{"compound": "monoclinic ZrO2", "space_group": "No. 14", "system": "Ta-N pair (Ta_Zr–N_O), charge 0, on the O site with 4 Zr at 2.15 to 2.27 Å", "method": "r2SCAN meta-GGA", "Bader charge of O (mean over 2 atoms 2.2 Å from the defect's centre, the lower in value of 2 sorts there) [e]": -1.33, "Bader charge of O (one atom 2.2 Å from the defect's centre, the higher in value of 2 sorts there) [e]": -1.27, "Bader charge of O (one atom 2.6 Å from the defect's centre) [e]": -1.27, "Bader charge of Zr (mean over 2 atoms 2.7 Å from the defect's centre) [e]": 2.62, "Bader charge of O (one atom 2.7 Å from the defect's centre) [e]": -1.33, "Bader charge of Zr (one atom 3.1 Å from the defect's centre) [e]": 2.64}